Calculated properties

Formula, Symmetry, Case, Method, Remark, Result, experiment
SrIn₂I₄ (100) surface, "C2/m, no. 12", 6.1 Å thick film, r2SCAN meta-GGA, -, ionization potential 5.92 eV, -
NiAu₂In, "I4/mmm, no. 139", -, DFT (PBEsol), -, formation energy -0.07 eV/atom, -
La₄Zr₃O₁₂, "R3̄, no. 148", "Cl_O defect (4-fold site), sublattice concentration 1/24", DFT (PBEsol), "doubtful: the moment doesn't fit the electron count, so bands are partly filled on this k-mesh", net spin moment of the cell 0.785 μB; largest spin moment on one atom 0.084 μB, -
2H-SnS₂, "P3̄m1, no. 164", -, HSE06+D3(BJ), -, theoretical widest gap near the Fermi level 2.334 eV; theoretical gap between filled and empty levels 2.334 eV, band gap = 2.1 eV (n-type)
Ta₃AlB₈, "P6/mmm, no. 191", "neutral V_Al defect, relative to the pure elements, supercell of 48 atoms", r2SCAN+D3(BJ)-ATM, doubtful, formation energy -0.26 eV, -
CuAu3In8, P422, -, HSE06 hybrid DFT, -, formation energy -0.16 eV/atom, -
Co₃Pt₅ (110) surface, "P4/mmm, no. 123", 5.7 Å thick film, BEEF-vdW, -, magnetic moment 1.01 μB/atom, -
ScSnGe2, Cmcm, -, DFT (PBEsol), -, density of states within about 0.4 eV of the Fermi level 0.506 states/eV per atom, -
Na₂Cu₂ZrS₄ (010) surface, "C2/m, no. 12", 7.4 Å thick film, SCAN+rVV10, -, electron affinity 3.35 eV, -
Ba₂Pd₆GaAs, "R3̄m, no. 166", "neutral Gaᵢ defect, relative to the pure elements, supercell of 30 atoms", HSE06 hybrid DFT, doubtful: it includes the strain energy of another functional's geometry, formation energy 0.76 eV, -
Mg5VO6, C2/m, -, mBEEF, doubtful, hole mass (harmonic mean over directions) 5.736 m_e, -
ordered MgSe₀.₅Te₀.₅, "R3̄m, no. 166", "neutral V_Se defect, cell size N_atoms = 52", HSE06 hybrid DFT, -, theoretical widest gap near the Fermi level 0.726 eV; theoretical gap between filled and empty levels 0.726 eV, -
BSe, P-3m1, "sheet, 3 layers", LDA+SOC, -, electron affinity 3.23 eV, -
Fr₂PdBr₆, "Fm3̄m, no. 225", "Cu_Pd defect, sublattice concentration 1/4", r2SCAN+rVV10, "doubtful: the moment doesn't fit the electron count, so bands are partly filled on this k-mesh", theoretical widest gap near the Fermi level 0.303 eV; theoretical gap between filled and empty levels 0.000 eV, -
Cs₂OsO₂Cl₄ (100) surface, "I4/mmm, no. 139", 14.4 Å thick film, SG4, -, electron affinity 4.03 eV, -
ZrTa₂Si₂, "P4/mbm, no. 127", -, MACE-MPA-0 (machine-learned potential), -, formation energy -0.61 eV/atom, -
UCdO₄ (010) surface, "Cmmm, no. 65", 10.6 Å thick film, r2SCAN meta-GGA, -, ionization potential 7.02 eV, -
TiIrCoSi, F-43m, "(110) surface, 4.2 Å film", DFT-LDA, not the ground state; doubtful: it includes the strain energy of another functional's geometry, surface energy 1.95 J/m2, -
BaAu₂GeS₂Se₂, "P2₁2₁2, no. 18", -, HSE06 hybrid DFT, -, median energy of the optical transitions 6.254 eV, -
Ti₅Te, "Cmmm, no. 65", -, DFT (PBEsol), -, lowest optical phonon at the zone centre (negative if imaginary) 127.9 cm⁻¹, -
RaSrNiWO₆, "F4̄3m, no. 216", "N_O defect, sublattice concentration 1/24", BEEF-vdW, "not the ground state; doubtful: the moment doesn't fit the electron count, so bands are partly filled on this k-mesh", net spin moment of the cell 7.666 μB; largest spin moment on one atom 1.628 μB, -
Au₄Ag₂Li₂Cd, "C2/m, no. 12", -, DFT-LDA, -, density of states within about 0.4 eV of the Fermi level 0.266 states/eV per atom, -
CaHF, F-43m, -, TM, -, median energy of the optical transitions 8.804 eV; energy of mixing from CaF2 and CaH2 in the Fm-3m structure 5.054 meV/atom, -
LaSnSe, "P4/nmm, no. 129", "neutral V_La defect, relative to the pure elements, supercell of 24 atoms", HSE06 hybrid DFT, doubtful: it includes the strain energy of another functional's geometry, formation energy 5.60 eV, -